Within r2SCAN+rVV10, SnCuAg2Se3S in Cm is found to have a resistivity–mean free path product along the worst axis of 32.9 ×10⁻¹⁶ Ω m².
Within r2SCAN+rVV10, ZnY3C3 in Pmma is found to have a resistivity–mean free path product along the worst axis of 92.4 ×10⁻¹⁶ Ω m².
Within r2SCAN, ZnCuZr4 in I422 is found to have a resistivity–mean free path product along the worst axis of 18.8 ×10⁻¹⁶ Ω m².
Within r2SCAN, La2Cu3ZnGe4 in P-4m2 is found to have a resistivity–mean free path product along the worst axis of 28.0 ×10⁻¹⁶ Ω m².
Sr3MgIr8 in R3m was studied in r2SCAN, where its resistivity–mean free path product along the worst axis equals 22.8 ×10⁻¹⁶ Ω m².
SnPt2La6 in Immm was studied in r2SCAN, where its resistivity–mean free path product along the worst axis equals 36.0 ×10⁻¹⁶ Ω m².
Ti2Ir3Ga2 in R-3m was studied in r2SCAN, where its resistivity–mean free path product along the worst axis equals 25.6 ×10⁻¹⁶ Ω m².
Ca3Au9Al2 in Immm was studied in r2SCAN, where its resistivity–mean free path product along the worst axis equals 21.7 ×10⁻¹⁶ Ω m².
Au6CaSr2 in P6/mmm was studied in r2SCAN, where its resistivity–mean free path product along the worst axis equals 26.9 ×10⁻¹⁶ Ω m².
Within r2SCAN, InFe8Zr3 in R3m is found to have a resistivity–mean free path product along the worst axis of 22.0 ×10⁻¹⁶ Ω m² and a spin polarisation of the current of 49 %.
Within r2SCAN, Sc4SiPSe2 in P2/m is found to have a resistivity–mean free path product along the worst axis of 25.8 ×10⁻¹⁶ Ω m².
Within r2SCAN, Pd2Ru3Nb3 in Pmmm is found to have a resistivity–mean free path product along the worst axis of 11.5 ×10⁻¹⁶ Ω m².
Cu6PdMn in P-6m2 was studied in r2SCAN, where its resistivity–mean free path product along the worst axis equals 13.0 ×10⁻¹⁶ Ω m² and its spin polarisation of the current equals 26 %.
Within r2SCAN+rVV10, Bi4InBa4 in P4_2/nmc is found to have a resistivity–mean free path product along the worst axis of 55.5 ×10⁻¹⁶ Ω m².
Au3Sr2As in Fmmm was studied in r2SCAN, where its resistivity–mean free path product along the worst axis equals 273 ×10⁻¹⁶ Ω m².
Y8Se in P-62m was studied in r2SCAN, where its resistivity–mean free path product along the worst axis equals 65.3 ×10⁻¹⁶ Ω m² and its spin polarisation of the current equals 0.0 %.